Computed values

Formula	Symmetry	Theory	d ln μ/d ln V of the magnetic moment μ	Incompressibility K [GPa]
Ti5Ta2Nb2	P-1	DFT (r2SCAN)	9.96	133
Ti2PtAgAl2	P-6m2	DFT (r2SCAN)	0.68	141
Fe5Si	C2/m	DFT (r2SCAN)	0.74	172
SrAgCu2F8	I-4	DFT (r2SCAN)	1.16	45.0
BaMgRhGa2	P4/mmm	DFT (r2SCAN)	3.76	64.9
V6O13	Fmmm	r2SCAN+U	0.48	174
Ba6PtAg	P-31c	DFT (r2SCAN)	-0.12	12.5
VFeNiRh	Pmmm	DFT (r2SCAN)	1.38	201
Zn2Ni3SbO8	R-3m	r2SCAN+U	0.20	173
Ca2Rh2O7	Fd-3m	DFT (r2SCAN)	0.03	162
Ba2AlGe	P21/m	DFT (r2SCAN)	-0.59	27.6
La4CoZn3	P4/mmm	DFT (r2SCAN)	1.60	50.0
Cu2Fe3PdO8	R-3m	r2SCAN+U	0.15	172
MnPd3Pt4	I4/mmm	DFT (r2SCAN)	0.99	212
Ti2NbZn	I4/mmm	DFT (r2SCAN)	7.71	125
Mn2TaGa	P4/mmm	DFT (r2SCAN)	1.54	132